Simulation summary

Formula; Space group; Functional; Heat of formation [eV atom⁻¹]
AlMoYC; No. 62; r²SCAN; -0.5
SrGeRuO5; No. 15; r²SCAN; -2.0